Simulation summary

Cr2Ti2O7 (space group P-1, #2) | r²SCAN+U | frequency of the lowest-lying optic mode at the zone centre: 153 cm⁻¹
Ba3Bi4O12 (space group Im-3m), wavelength: 633, thickness: 10 | DFT-PBEsol | CIE a*: -1 | colour coordinate b*: -8 | C* value in CIELAB colour space: 8 | total solar absorptance of a smooth, flat surface: 67 % | light transmittance τv of a layer of thickness 10 nm under daylight illumination: 79 % | bandwidth of hyperbolic dispersion: 0.00 eV